Calculations on a perovskite SrZrO3 supercell of 8 formula units with 1 Sr replaced by La and another 1 by Na (Pm-symmetry configuration, lowest in energy of those found, stress σ = 0) with DD-PBE0 on r2SCAN+rVV10 geometries (remark: not checked against measurements) yield a calculated bandgap energy of 5.9 eV.

With harmonic transition-state theory on rev-vdW-DF2, we obtain for the reaction Al(C2H5)3I* → Al(C2H5)2I* + C2H5* on Al/Cu-terminated η2-CuAl(001) (axes b < c < a) (remark: this method missed its lab check on barriers) a log10(kf/s⁻¹) at 200 °C of 9.5, a log10(kf/s⁻¹) at 300 °C of 10.2, a log10(kf/s⁻¹) at 400 °C of 10.7 and a log10 of the reverse rate coefficient in s⁻¹ per surface site at 300 °C, for unit coverages of the reacting species of 3.0.